Computed values

Within harmonic transition-state theory on RPBE//rev-vdW-DF2, Ru(CH₃CH(CH₂)CH₃)Cl₃* → RuCl₃* + CH₃CH(CH₂)CH₃* on the Al-terminated RuAl(100) surface (remark: a bond is so stretched that an adsorbate may be little more than its pieces) is found to have a log10 of the backward rate constant in s⁻¹ (300 °C, per site at unit coverages) of 0.5.
Within rev-vdW-DF2, the band of the Si-Si stretch of Si bonded to C, two O and Si (mixed with the motion of the slab's own bonds; one mode per cell) at the reacting site after the step Si-H* + Si(nPr)(OMe)3 → Si-Si(nPr)(OMe)2* + MeOH on hydrogen-terminated silicon (100)-(2×1) with one hydrogen atom at each end of every dimer (A_cell = 1.2 nm²) (remark: the product may have lower forms) is found to have a harmonic wavenumber of 469 cm-1.
the 6-cation-layer free-standing (001) slab of C2/m θ-Al₂O₃ (indexed on a 11.8 × 2.9 × 5.6 Å cell, 2×1 cell, with 2 × (O replaced by NH) on each face per 34 Å² cell) was studied in r2SCAN+rVV10 (remark: not checked against measurements), where its mean bond length in cation layer 1 (counted from the surface, mean of both faces) equals 1.866 Å, its mean bond length in cation layer 2 (counted from the surface, mean of both faces) equals 1.838 Å and its mean bond length in cation layer 3 (counted from the surface, mean of both faces) equals 1.851 Å.
Within r2SCAN+rVV10, W(110) with Cu in a quarter of its top layer (remark: the added element's arrangement is assumed) is found to have a d-band centre of top-layer Cu relative to the Fermi level of -2.79 eV and a d-band centre of top-layer W relative to the Fermi level of 0.02 eV.
the reaction C6H6* → cyclo[CCHCHCHCHCH]* + H* on Ir(111) was studied in r2SCAN+rVV10//rev-vdW-DF2 (remark: the same calculation in rev-vdW-DF2 missed its lab check), where its activation barrier from the adsorbed reactant equals 1.16 eV and its energy of the transition state relative to the gas-phase reactant equals -1.57 eV.
the loss of one Cl atom from adsorbed MoO₂Cl₂ to the Mo(321) surface, leaving MoO₂Cl* and Cl*, at a hydrogen precoverage of 10.8 atoms per nm² (lateral cell area: 1.11 nm²) was studied in optB88-vdW//rev-vdW-DF2 (remark: the same calculation in rev-vdW-DF2 missed its lab check on clean surfaces' barriers; the layer rearranges into a higher form than its reference, and a lower one may exist; the top lies below the separated reactants or products), where its energy of the transition state relative to the gas-phase reactant equals -4.29 eV.
a Si dangling bond (backed by two O and one Si) near the interface of SiO2 on Si(001) (model 2) (0.9 Å into the amorphous SiO2 from interface 1, total charge 0, reaction: Si• + H2O → Si-OH + H) was studied in LC-ωPBE + transition-state theory with a kT/h prefactor (remark: one path at one site in one model; the bonds that change differ from those named; not checked against measurements), where its log10 of the zero-point-corrected reverse rate per second (at 125 °C) equals 0.2 and its log10 of the zero-point-corrected reverse rate per second (at 400 °C) equals 5.6.
the gas-phase dissociative electron attachment e⁻ + Al(iBu) → Al + iBu⁻ was studied in ωB97M-V//ωB97X-D3(BJ) (remark: not checked against measurements), where its thermochemical threshold energy at 0 K equals 2.80 eV.
Within r2SCAN, amorphous Al₂O₃ with one added Bi atom (charge state q = -1, lowest-energy site per supercell, averaged over supercells) (remark: a learned potential made the glass) is found to have a Bader charge of Bi of -0.59 e and a net spin moment of 0 μB.
An H atom (of a hydroxyl; nearest O at 0.969 and 2.64 Å; its O has Zn at 1.95 Å (which has 4 O), Zn at 2.07 Å (4 O), In at 2.35 Å (6 O)) at interstitial H (charge +1; as a hydroxyl; nearest metals Zn at 2.4 Å, Zn at 2.5 Å, In at 2.7 Å, Ga at 3.5 Å and In at 3.6 Å) in low-density a-InGaZnO₄ (ρ = 5.24 g/cm³) was studied in LAK on r2SCAN geometries (remark: such values missed their lab check, which had only other elements; a learned potential made the glass), where its quadrupole coupling C_Q of ²H equals 0.295 MHz and its field-gradient asymmetry η equals 0.02.
Within r2SCAN, an O atom (bonded to 2 In and 1 Ga; 3.12 Å from the defect) at interstitial H (charge -1; as a hydroxyl; nearest metals Ga at 2.5 Å, In at 2.7 Å, In at 3.0 Å, In at 3.0 Å and In at 3.3 Å) in amorphous In-Ga-Zn oxide (In:Ga:Zn = 3:1:1) (remark: such values missed their lab check; a learned potential made the glass; it may ionize in a larger cell; metals trap two of the electrons, and in HSE06 such forms are almost never as stable as charge +1; includes a lasting rearrangement of the glass) is found to have a quadrupole coupling C_Q of ¹⁷O of 2.93 MHz and a field-gradient asymmetry η of 0.57.
Within r2SCAN + a Boltzmann size-effect model, MoNi3 [Pmmn] ((101) top surface, current in that plane and perpendicular to [010], single crystal with fully diffuse surfaces, with the a axis shorter than b) (remark: not checked against measurements; its bulk resistivity comes from a calculation that missed its lab check) is found to have a thin-film resistivity at 295 K (5 nm thick) of 72.6 μΩ cm, a thin-film resistivity at 295 K (10 nm thick) of 61.7 μΩ cm and a thin-film resistivity at 295 K (20 nm thick) of 56.2 μΩ cm.
wz-GaN:Sr,Ge with 25% Sr and 25% Ge as percentages of all cation sites (zero external stress, random alloy modelled by one Ga₂₄Sr₁₂Ge₁₂N₄₈ SQS, no domain walls) was studied in HSE06 (remark: not checked against measurements), where its elastic constant C11 equals 194 GPa, its elastic constant C12 equals 95 GPa, its elastic constant C13 equals 82 GPa, its elastic constant C33 equals 231 GPa and its elastic constant C44 equals 59 GPa.
Within PBEsol at r2SCAN's lattice, interstitial C in baddeleyite-type HfO₂ (charge +1, C1 symmetry, local vibrational mode: the highest of 2) (remark: its lab check passed, but had no case like this) is found to have a harmonic wavenumber of 1009 cm-1.
1/2[1-10](111) slip in ZnSe [F-43m, No. 216] (shuffle plane, n-type with a carrier density of 2×10²⁰ cm⁻³) was studied in r2SCAN (remark: not checked against measurements), where its unstable stacking fault energy (also relaxed sideways) equals 739 mJ/m² and its fraction of the slip at the energy's maximum (also relaxed sideways) equals 0.5.
A Ga atom (bonded to 4 O; 2.92 Å from the defect) at an O vacancy (charge 0; the missing O was bonded to 1 Ga and 2 Zn; nearest metals Ga at 1.5 Å, Zn at 1.6 Å, Zn at 2.6 Å, Ga at 2.9 Å and Zn at 3.7 Å) in amorphous InGaZnO_x (In/Ga/Zn molar ratio 1/3/6) was studied in HSE06 on r2SCAN geometries (remark: such values missed their lab check; a learned potential made the glass; includes a lasting rearrangement of the glass), where its quadrupole coupling C_Q of ⁷¹Ga equals 15.1 MHz.
the gas-phase dissociative ionization e⁻ + TeCl(OMe) → Te(OMe)⁺ + Cl + 2 e⁻ was studied in PBE0-D3(BJ)//ωB97X-D3(BJ) (remark: not checked against measurements), where its thermochemical threshold energy at 0 K equals 11.06 eV.
Within r2SCAN+rVV10//rev-vdW-DF2, splitting of chemisorbed CO₂ into adsorbed CO and an oxygen adatom on Al-terminated Al₃Ta(110) (remark: the same calculation in rev-vdW-DF2 missed its lab check; the saddle has no imaginary mode on a rigid slab) is found to have an activation barrier from the adsorbed reactant of 0.20 eV and an energy of the transition state relative to the gas-phase reactant of -0.83 eV.
Within PBEsol ΔSCF on r2SCAN+rVV10 geometries, a C atom (in C2H5Zn; bonded to 3 H and C) of reacted ZnEt2 (split into C2H5Zn (on Rh) and C2H5 (on Rh)) on clean Rh(111) (surface coverage 1.01 nm⁻²) (remark: not checked against measurements; other products may be lower; the hole is probably overscreened in this small cell; a charge-transfer final state, so the main line may lie higher) is found to have a core-level C 1s binding-energy shift (relative to C bonded to 3 H and C in gaseous ZnEt2, after adding the adsorbate-free surface's work function) of -0.84 eV.
Within PBE0-D3(BJ)//ωB97X-D3(BJ), the gas-phase reaction Si(CH3)3(OCH3) + SiH(NH2)3 → SiH(CH3)3 + Si(NH2)3(OCH3) (second reactant: a molecular model of a hydride on nitride; surface modeled: silicon nitride) (remark: not checked against measurements) is found to have a reaction enthalpy at 298 K of -14.4 kJ/mol.
Within rev-vdW-DF2 + harmonic transition-state theory, outward hopping of N at the Si termination of TaSi₂(10-12) (areal density 1.0 N atoms/nm², from the strongest binding site no more than 2.15 Å below the surface to the strongest one on it) (remark: not checked against measurements) is found to have a log10 of the rate constant in s⁻¹ (200 °C) of 7.7, a log10 of the rate constant in s⁻¹ (300 °C) of 8.6 and a log10 of the rate constant in s⁻¹ (400 °C) of 9.3.
Within r2SCAN+rVV10, Hf₀.₅Zr₀.₅O₂:B (Pca2₁, 6.25% cation-site substitution, 1.56% of O sites vacant for charge balance) (stress-free, single Hf₁₅Zr₁₅B₂O₆₃ special quasirandom structure, collective polarization reversal through the nonpolar tetragonal intermediate) (remark: not checked against measurements; the tetragonal structure is distorted) is found to have a switching barrier of 93.1 meV per formula unit, an energy of the reversed state relative to the start, with the dopants left in place of 14.0 meV per formula unit and a spontaneous polarization (half the charge switched along c) of 45.9 μC/cm².
Within CCSD(T)//ωB97X-D3(BJ), gaseous N2 (name: nitrogen) is found to have a vertical ionization energy of 15.59 eV and an adiabatic ionization energy of 15.54 eV.
gaseous AlH2(OSiH3) (name: dihydrido(siloxo)aluminium) was studied in binary-encounter-Bethe (BEB) theory on Hartree-Fock orbitals with an ωB97M-V threshold (remark: not checked against measurements), where its total electron-impact ionization cross section at 100 eV equals 8.52 Å², its total electron-impact ionization cross section at 200 eV equals 6.57 Å², its total electron-impact ionization cross section at 500 eV equals 3.77 Å² and its total electron-impact ionization cross section at 1000 eV equals 2.26 Å².
Si-Si bond oxidation by H₂O₂ in water (silicon cluster model Si(OH)₃-SiH₃) (multistep oxidation pathway, [etchant] = 1 M, without additional explicit water) was studied in ωB97M-V/SMD//B3LYP-D4 (remark: this method missed its lab check), where its Gibbs energy barrier at 25 °C (largest rise from the reactants or any minimum reached first) equals 121.7 kJ/mol, its log10 of the Eyring rate per bond in s⁻¹ (25 °C, 1 mol/L of etchant) equals -8.5 and its log10 of the second-order Eyring rate constant per bond in L mol⁻¹ s⁻¹ (25 °C, dilute limit) equals -8.5.
Within PBE0-D3(BJ)//ωB97X-D3(BJ), Br atom loss from gaseous SbBr₂ to form SbBr (remark: not checked against measurements) is found to have a bond dissociation energy at 0 K of 2.72 eV.
Within r2SCAN, a Ga atom (bonded to 4 O and 1 H; to 4 O without the defect; 2.06 Å from the defect) at an O vacancy holding two H (charge +2; as one H on metal and a hydroxyl; the missing O was bonded to 2 In, 1 Ga and 1 Zn; nearest metals Zn at 2.0 Å, Ga at 2.1 Å, In at 2.5 Å, In at 2.9 Å and Ga at 3.2 Å) in amorphous InGaZnO_x (In/Ga/Zn molar ratio 1/2/1) (remark: such values missed their lab check; a learned potential made the glass) is found to have a quadrupole coupling C_Q of ⁷¹Ga of -14.1 MHz and a field-gradient asymmetry η of 0.67.
Within r2SCAN + T-matrix and Boltzmann transport, H incorporated on the As sublattice in ZB GaAs (neutral charge state, relaxed off-site H, interstitial-vacancy-like configuration) (remark: this method missed its lab check; rough, as an atom is too loosely held to be harmonic) is found to have a lattice thermal conductivity at 300 K (1e17 defects/cm³) of 42.3 W/(m K), a lattice thermal conductivity at 300 K (1e18 defects/cm³) of 40.0 W/(m K), a lattice thermal conductivity at 300 K (1e19 defects/cm³) of 29.3 W/(m K), a lattice thermal conductivity at 300 K (1e20 defects/cm³) of 12.5 W/(m K) and a lattice thermal conductivity at 300 K (1e21 defects/cm³) of 3.70 W/(m K).
polar o-Hf₀.₅Zr₀.₅O₂ with 6.25% of the cations replaced by Ge (film orientation (001), 0% biaxial strain, Hf₁₅Zr₁₅Ge₂O₆₄ simulation cell, one quasi-random structure) was studied in r2SCAN+rVV10, where its volume per cation site equals 33.44 Å³, its mean polar displacement of the anions from their fluorite sites equals 0.240 Å and its mean in-plane stress (positive if tensile) equals 0.1 GPa.
SiH₃Br adsorbed on the silicon-terminated (021) face of the C49 polymorph of TiSi₂ (a axis shortest, b axis longest) was studied in rev-vdW-DF2 (remark: some starts fell apart, so it may be short-lived), where its shortest bond from adsorbate Si to surface Ti equals 3.08 Å, its shortest bond from adsorbate H to surface Ti equals 1.92 Å, its longest Si-H bond length within the adsorbate equals 1.54 Å and its Si-Br bond length within the adsorbate equals 2.25 Å.
MoO2Cl2 adsorbed on a full inhibitor layer of butylphosphonic acid (bound by BuPO3H2 + OH* → PC4H10O3* + H2O; 3.4 per nm²), less one molecule per cell, on amorphous SiO₂ surface bearing 4.1 OH groups per nm² (slab cell with a surface area of 1.45 nm²) was studied in transition-state theory on HSE06-D3(BJ)//r2SCAN+rVV10 (remark: not checked against measurements; one patch of a glass that a learned potential made; the slab has a lower form; with estimated vibrations), where its Arrhenius activation energy of molecular desorption (400 °C) equals 1.28 eV, its log10 of the rate constant of molecular desorption in s⁻¹ (250 °C) equals 4.9, its log10 of the rate constant of molecular desorption in s⁻¹ (400 °C) equals 7.7 and its log10 of the rate constant of molecular desorption in s⁻¹ (550 °C) equals 9.4.
the gas-phase ion-pair formation e⁻ + SiF3(NCO) → SiF3⁺ + NCO⁻ + e⁻ was studied in B2GP-PLYP-D3(BJ)//ωB97X-D3(BJ) (remark: not checked against measurements), where its thermochemical threshold energy at 0 K equals 11.06 eV.